{"formula": "RuSb on Si(111)", "xc": "DFT (r2SCAN)", "interface energy E_int [J/m2]": -0.07}